First-principles data

formula & space group & case & theory & remark & result \\
\hline
ZrGe$_2$O$_6$ & P$\bar{3}$1m, trigonal & - & MACE-MPA-0 (machine-learned potential) & - & elastic stiffness coefficient c$_{44}$ 122.9 GPa; Poisson's ratio (Voigt–Reuss–Hill average) 0.273; speed of sound (longitudinal, polycrystalline) 7.603 km/s; isotropic aggregate V$_S$ 4.246 km/s; θ$_D$ from the mean sound velocity 635.1 K \\
Ta$_3$TiSi$_2$ & Fmm2, orthorhombic & - & r²SCAN & - & formation enthalpy -0.65 eV atom⁻¹ \\
GaTlLi$_2$Te$_4$ & I$\bar{4}$, tetragonal & uniaxially strained by +2% along [001], zero transverse strain & PBEsol & without LO-TO splitting & highest Γ-point phonon frequency 331 cm^-1 \\
CaCu2SiS4 & I-42m & - & r²SCAN & - & atomic volume 19.6 Å³ per atom \\
GaAlPBi & P$\bar{4}$m2, tetragonal & - & r²SCAN & - & G$_H$ 35.82 GPa; Young's modulus (Voigt–Reuss–Hill average) 89.85 GPa; elastic stiffness coefficient c$_{11}$ 115.9 GPa; elastic stiffness coefficient c$_{12}$ 24.26 GPa; elastic stiffness coefficient c$_{13}$ 42.71 GPa; elastic stiffness coefficient c$_{33}$ 96.69 GPa \\
GaIn$_2$NaI$_4$ & P2/m, monoclinic & -0.75% [001] uniaxial strain & TPSSh & - & calculated direct band gap 1.951 eV \\
Al$_2$CaC$_2$ & P$\bar{3}$m1, trigonal & at 4 gigapascals & PBEsol & - & lowest optical phonon frequency at Γ (imaginary shown as negative) 214.0 cm^-1; average lattice thermal conductivity at room temperature 32.20 W/m·K; κ$_L$ (⊥ c, 300 K) 37.22 W/m·K; κ$_{ph}$ ∥ c at room temperature 22.16 W/m·K; lattice thermal conductivity (κ$_{xx}$ + κ$_{yy}$ + κ$_{zz}$)/3 at room temperature with one isotope per element 33.11 W/m·K \\
SrLi$_2$Na$_2$P$_2$ & R$\bar{3}$m, rhombohedral & - & r²SCAN+D3(BJ)-ATM & without LO-TO splitting & highest Γ-point phonon frequency 392 cm^-1 \\
Ru$_2$TiY & P4/mmm, tetragonal & - & r²SCAN+D3(BJ) & - & ρλ perpendicular to the c-axis 10.82 10⁻¹⁶ Ω m²; ρ × λ parallel to the c axis 12.10 10⁻¹⁶ Ω m² \\
Ca2Ge4AsP3 & Pm & +2.25% shear strain between [010] and [001] & HSE06 & - & DOS within ~0.2 eV of E$_F$ 0.049 states/eV per atom \\
ThSi2-type YSi2 & I41/amd & -1.5% biaxial strain in the (110) plane & r²SCAN+SOC & - & DOS within ~0.2 eV of E$_F$ 0.412 states/eV per atom; total energy per atom referenced to zero strain 4.596 meV per atom; half-trace of the in-plane stress tensor (compression negative) -2.702 GPa \\
Cd$_6$Te$_3$S$_2$Se & Cm, monoclinic & - & SevenNet-0 (machine-learned potential) & - & G$_H$ 10.21 GPa; Young's modulus (Voigt–Reuss–Hill average) 28.08 GPa; highest zone-center phonon frequency of the computed cell 220.8 cm^-1; formation energy referenced to the P31m phases of Cd$_6$S$_5$Se and Cd$_6$Te$_5$Se 13.51 meV per atom; Poisson's ratio (Voigt–Reuss–Hill average) 0.375; speed of sound (longitudinal, polycrystalline) 3.122 km/s \\